- C21H14F2OS (No. 4): r2SCAN+rVV10 shifted to the HSE06 gap direct absorption edge (α = 1 μm⁻¹) 3.45 eV, computed absorption onset energy minus bandgap 0.07 eV, direct absorption edge (α = 10 μm⁻¹) 3.56 eV, 589 nm absorption coefficient due to k-conserving transitions 0.00 per μm, photovoltaic efficiency limit of a 0.5 μm film from direct optical transitions 1.4 %
- Rb2USb3O12 (R-3m): HSE06 computed energy gap 0.06 eV
- La8In3Sn (Pmmn): r²SCAN enthalpy of formation -0.56 eV atom⁻¹
- chromium nickel antimonide CrNi12Sb3 (No. 123): r²SCAN principal component of the electric field gradient at the chromium site 0.95 ×10²¹ V/m², chromium electric field gradient (EFG) asymmetry parameter 0.00, Cr NQCC (absolute value) 3.45 MHz, highest nuclear quadrupole resonance frequency of chromium 1.73 MHz